Simulation summary

Ba2O4Ta in I4/mmm, No. 139 (at 2 GPa) was studied in r2SCAN, where its change in volume equals -1.512 %.